Simulation summary

compound, case, functional, remark, activation barrier [eV], reverse barrier (from the adsorbed products) [eV]
clean TiO2-terminated (001) surface of tetragonal SrTiO3, "etch step *OH + *OH → *O + H2O(g) (H2O forming from OH and a neighbouring OH; once the site has reacted with 2 HCl), 1.21 nm² cell", RPBE//r²SCAN+rVV10, not checked against measurements; the initial surface may have a lower form, 0.73, 0.16